Simulation summary

| compound | space group | system | functional | calculated E_gap [eV] | experimental value |
|---|---|---|---|---|---|
| 2H-tungsten ditelluride | - | +1.6% (0001) biaxial strain | GW (G0W0 from HSE06) | 1.10 | WTe2 (1T', 6-layer polytype): band gap 0.06 eV (quantum spin Hall monolayer on bilayer graphene/6H-SiC, ARPES) |
| Cu2CdSiSSe3 | Cm | -0.8% uniaxial strain parallel to [100] | HSE06 | 1.71 | - |
| ReMoB2 | Amm2 | - | HSEsol | 0.00 | - |
| CsZnSb | P63/mmc | - | RS-DDH+SOC | 0.87 | - |
| In3GaSb4 | P-43m | - | HSE06 | 0.28 | - |
| Zn4CdS2Te3 | Cm | - | PBEsol | 0.76 | - |
| Li4GaBr5 | I4/m | - | PBEsol | 2.34 | - |
| InAl3 | C2/m | - | HSE12s+SOC | 0.00 | - |